DFT results

According to r²SCAN, Cr$_{5}$MnSi$_{2}$ (space group P-4m2, tetragonal) has a volume-normalized absorption cross section of a small nanosphere in water (400–700 nm) of 9.5 μm²/μm³ and a volume-normalized absorption cross section of a small nanosphere in water (700–1350 nm) of 3.3 μm²/μm³.